{"formula": "SrMg₂Pd intermetallic", "sg": "No. 63", "xc": "r2SCAN", "mass density [g/cm^3]": 3.97, "formation energy ΔEcp relative to the most competing phases [meV per atom]": -16, "E_coh [eV per atom]": 2.78, "DOS at the Fermi level [per eV per atom]": 0.60}
{"formula": "Ba₂TeCl₂", "sg": "No. 62", "xc": "r2SCAN", "mass density [g/cm^3]": 4.36, "formation energy ΔEcp relative to the most competing phases [meV per atom]": 130, "E_coh [eV per atom]": 4.28}
{"formula": "KRuO4", "sg": "I41/a", "xc": "r2SCAN", "mass density [g/cm^3]": 3.37, "formation energy ΔEcp relative to the most competing phases [meV per atom]": -17, "E_coh [eV per atom]": 4.31, "measured": "density = 3.32 g/cm³"}
{"formula": "potassium barium niobium oxide K₄BaNb₅O₁₅", "sg": "No. 12", "xc": "r2SCAN", "mass density [g/cm^3]": 5.11, "formation energy ΔEcp relative to the most competing phases [meV per atom]": -1, "E_coh [eV per atom]": 6.07, "DOS at the Fermi level [per eV per atom]": 0.15}
{"formula": "NiTeO₄", "sg": "No. 14", "xc": "r2SCAN+U", "mass density [g/cm^3]": 6.29, "formation energy ΔEcp relative to the most competing phases [meV per atom]": -55}
{"formula": "Sc4CoNi2", "sg": "I4/mmm", "xc": "r2SCAN", "mass density [g/cm^3]": 4.96, "formation energy ΔEcp relative to the most competing phases [meV per atom]": 28, "E_coh [eV per atom]": 4.65, "DOS at the Fermi level [per eV per atom]": 0.61}
{"formula": "potassium tantalum arsenide K₇TaAs₄", "sg": "No. 31", "xc": "r2SCAN", "mass density [g/cm^3]": 3.22, "formation energy ΔEcp relative to the most competing phases [meV per atom]": -34, "E_coh [eV per atom]": 2.75}
{"formula": "potassium vanadium oxide K₂V₃O₈", "sg": "No. 100", "xc": "r2SCAN+U", "mass density [g/cm^3]": 2.87, "formation energy ΔEcp relative to the most competing phases [meV per atom]": -16}
{"formula": "La2Cu2Pb", "sg": "Cmmm", "xc": "r2SCAN", "mass density [g/cm^3]": 8.17, "formation energy ΔEcp relative to the most competing phases [meV per atom]": 62, "E_coh [eV per atom]": 4.11, "DOS at the Fermi level [per eV per atom]": 0.73}
{"formula": "MoMn2B4", "sg": "Immm", "xc": "r2SCAN", "mass density [g/cm^3]": 6.92, "formation energy ΔEcp relative to the most competing phases [meV per atom]": 12, "E_coh [eV per atom]": 5.71, "DOS at the Fermi level [per eV per atom]": 0.32}
{"formula": "SrS3", "sg": "Aea2", "xc": "r2SCAN", "mass density [g/cm^3]": 3.03, "formation energy ΔEcp relative to the most competing phases [meV per atom]": 32, "E_coh [eV per atom]": 3.86}
{"formula": "BaMgSe2", "sg": "Cmcm", "xc": "r2SCAN+rVV10", "mass density [g/cm^3]": 4.52, "formation energy ΔEcp relative to the most competing phases [meV per atom]": 28, "E_coh [eV per atom]": 4.27}
{"formula": "LaSiTe₃", "sg": "No. 14", "xc": "r2SCAN+rVV10", "mass density [g/cm^3]": 5.69, "formation energy ΔEcp relative to the most competing phases [meV per atom]": 1, "E_coh [eV per atom]": 4.33}
{"formula": "Th₂OsSn intermetallic", "sg": "No. 225", "xc": "r2SCAN+rVV10", "mass density [g/cm^3]": 12.70, "formation energy ΔEcp relative to the most competing phases [meV per atom]": 451, "E_coh [eV per atom]": 6.26, "DOS at the Fermi level [per eV per atom]": 0.76}
{"formula": "Th5PSe4", "sg": "I4/m", "xc": "r2SCAN", "mass density [g/cm^3]": 9.60, "formation energy ΔEcp relative to the most competing phases [meV per atom]": 5, "E_coh [eV per atom]": 6.07, "DOS at the Fermi level [per eV per atom]": 0.67}
{"formula": "Cd2Zn", "sg": "P42/mnm", "case": "no spin", "xc": "r2SCAN", "mass density [g/cm^3]": 6.74, "E_coh [eV per atom]": 1.00, "DOS at the Fermi level [per eV per atom]": 0.363}
{"formula": "niobium tungsten boride NbWB₂", "sg": "No. 38", "xc": "r2SCAN", "mass density [g/cm^3]": 11.44, "formation energy ΔEcp relative to the most competing phases [meV per atom]": -11, "E_coh [eV per atom]": 7.31, "DOS at the Fermi level [per eV per atom]": 0.36}
{"formula": "Ba4Bi2O", "sg": "I4mm", "xc": "r2SCAN+rVV10", "mass density [g/cm^3]": 6.29, "formation energy ΔEcp relative to the most competing phases [meV per atom]": -60, "E_coh [eV per atom]": 4.14}
{"formula": "Mn₈Co intermetallic", "sg": "No. 139", "xc": "r2SCAN", "mass density [g/cm^3]": 6.56, "formation energy ΔEcp relative to the most competing phases [meV per atom]": 8, "E_coh [eV per atom]": 3.46, "DOS at the Fermi level [per eV per atom]": 0.52}
{"formula": "CrZr3S6", "sg": "R-3", "xc": "r2SCAN", "mass density [g/cm^3]": 4.19, "formation energy ΔEcp relative to the most competing phases [meV per atom]": 6, "E_coh [eV per atom]": 5.49, "DOS at the Fermi level [per eV per atom]": 0.28}
{"formula": "iron germanide Fe₁₃Ge₂", "sg": "No. 2", "xc": "PBEsol", "mass density [g/cm^3]": 8.63, "formation energy ΔEcp relative to the most competing phases [meV per atom]": 29, "DOS at the Fermi level [per eV per atom]": 0.78}
{"formula": "tantalum nitride TaN", "sg": "No. 189", "xc": "r2SCAN", "mass density [g/cm^3]": 14.25, "formation energy ΔEcp relative to the most competing phases [meV per atom]": -108, "E_coh [eV per atom]": 7.73, "DOS at the Fermi level [per eV per atom]": 0.08, "measured": "density = 13800 kg/m³, or 13.8 g/cm³ (ε, hexagonal), cohesive energy = 7.8 eV per atom (hexagonal, atomization enthalpy at 298 K, thermochemical cycle)"}
{"formula": "Nb2RuB2", "sg": "P4/mnc", "xc": "r2SCAN", "mass density [g/cm^3]": 8.64, "formation energy ΔEcp relative to the most competing phases [meV per atom]": 32, "E_coh [eV per atom]": 6.98, "DOS at the Fermi level [per eV per atom]": 0.54}
{"formula": "NaInTe2", "sg": "Ibam", "case": "no spin", "xc": "r2SCAN+rVV10", "mass density [g/cm^3]": 5.27, "E_coh [eV per atom]": 2.93}
{"formula": "copper chromium rhodium selenide CuCrRhSe₄", "sg": "No. 74", "xc": "r2SCAN", "mass density [g/cm^3]": 6.45, "formation energy ΔEcp relative to the most competing phases [meV per atom]": 7, "E_coh [eV per atom]": 3.86, "DOS at the Fermi level [per eV per atom]": 0.42}
{"formula": "monoclinic ThC₂", "xc": "r2SCAN", "mass density [g/cm^3]": 9.05, "formation energy ΔEcp relative to the most competing phases [meV per atom]": -77, "E_coh [eV per atom]": 7.45, "DOS at the Fermi level [per eV per atom]": 0.34, "measured": "density = 8.96 g/cm³ (monoclinic), cohesive energy = 7.35 eV per atom (monoclinic, atomization energy from thermochemical data at 298 K)"}
{"formula": "calcium vanadium oxide Ca₂VO₃", "sg": "No. 71", "xc": "r2SCAN+U", "mass density [g/cm^3]": 3.82, "formation energy ΔEcp relative to the most competing phases [meV per atom]": 126}
{"formula": "magnesium vanadium oxide MgVO₃", "sg": "No. 63", "xc": "r2SCAN+U+rVV10", "mass density [g/cm^3]": 2.97, "formation energy ΔEcp relative to the most competing phases [meV per atom]": 24}
{"formula": "terbium rhodium antimonide Tb₄Rh₇Sb₆", "sg": "No. 229", "xc": "r2SCAN", "mass density [g/cm^3]": 10.33, "formation energy ΔEcp relative to the most competing phases [meV per atom]": -37, "DOS at the Fermi level [per eV per atom]": 0.47}
{"formula": "Al2SnO5", "sg": "Cmcm", "xc": "r2SCAN", "mass density [g/cm^3]": 4.79, "formation energy ΔEcp relative to the most competing phases [meV per atom]": 98, "E_coh [eV per atom]": 5.75}
{"formula": "Cu₂Cr₃SbS₈", "sg": "No. 166", "xc": "r2SCAN", "mass density [g/cm^3]": 4.36, "formation energy ΔEcp relative to the most competing phases [meV per atom]": -23, "E_coh [eV per atom]": 3.94, "DOS at the Fermi level [per eV per atom]": 0.03}
{"formula": "titanium tin nitride Ti₆Sn₂N", "sg": "No. 164", "xc": "r2SCAN", "mass density [g/cm^3]": 6.15, "formation energy ΔEcp relative to the most competing phases [meV per atom]": -16, "E_coh [eV per atom]": 5.15, "DOS at the Fermi level [per eV per atom]": 0.66}